Calculated properties

Compound & System & Functional & Remark & Result \\
\hline
cleavage of bromine from surface-bound SiBrI3, with SiI3 and Br both staying adsorbed, on C54-TiSi2(111) terminated by silicon & - & optB88-vdW//rev-vdW-DF2 & the same calculation in rev-vdW-DF2 missed its lab check; only an estimate, as no saddle converged & activation barrier relative to the adsorbed reactant 0.21 eV; apparent activation energy relative to the gas-phase reactant -0.63 eV \\
the gas-phase dissociative ionization e⁻ + MeN=CH2 → CH3NCH + H⁺ + 2 e⁻ & parent molecule: N-methylmethanimine & PBE0-D3(BJ)//ωB97X-D3(BJ) & - & thermodynamic energy threshold E_thr at 0 K 17.61 eV \\
gaseous AsH2(OMe) & name: methoxyarsine & CCSD(T)//ωB97X-D3(BJ) & not checked against measurements; the ion is at best metastable & AEA -0.41 eV; anion VDE 0.60 eV \\
the reaction CH3CHO* + O* → CH2CHO* + OH* on Mo(110) & - & r2SCAN+rVV10//rev-vdW-DF2 & not checked against measurements & ΔE_rxn (species adsorbed separately) 0.62 eV \\